## GaSbO4 [Cmmm], temperature: 300
Boltzmann equation in PET-MAD, on a structure that the potential relaxed and DFT didn't results
mean lattice thermal conductivity at 300 K by the Boltzmann equation in a learned potential: 30.50 W/(m K)
lattice thermal conductivity in its best direction at 300 K by the Boltzmann equation in a learned potential: 40.17 W/(m K)
lattice thermal conductivity in its worst direction at 300 K by the Boltzmann equation in a learned potential: 17.68 W/(m K)
ratio of the best direction's lattice thermal conductivity to the worst's at 300 K by the Boltzmann equation in a learned potential: 2.27
mean lattice thermal conductivity with one isotope of each element at 300 K by the Boltzmann equation in a learned potential: 30.88 W/(m K)
mean width of the phonons, as a share of their frequency, at 300 K by the Boltzmann equation in a learned potential: 0.97 %